Simulation summary

Calculations on BaGaSi (space group P-6m2) with r²SCAN yield a share of sunlight that a flat surface absorbs of 59 %, a plasmonic quality −ε1/ε2 at 532 nm of 0.00, a reflectance at 532 nm of 42 %, a transmittance of daylight through a film 10 nm thick of 30 % and a contrast of the reflectance between polarisations at 532 nm of 20 points.
Calculations on MgMoTe2Cl2 (space group P3m1) with rev-vdW-DF2 yield a formation energy of -1.14 eV/atom.
Calculations on Ti2MoGe (space group Fm-3m) with r²SCAN yield a net magnetic moment of 0.00 μB/atom.
Calculations on NiAs-type ZrTe (space group P63/mmc) with r²SCAN yield a formation energy of -0.96 eV/atom.